Simulation summary

Compound	Symmetry	Functional	Remark	Relative energy vs. the Imm2 polymorph [meV atom⁻¹]
zinc-blende SnGe	-	r2SCAN+SOC	doubtful: it includes the strain energy of another functional's geometry	-42.41
zinc-blende SiGe	F-43m	PBE+SOC	-	6.40
SnSi2	I4/mmm	GFN1-xTB (tight binding)	-	70.70
2H-SiC	-	DFT (PBE)	-	-597.0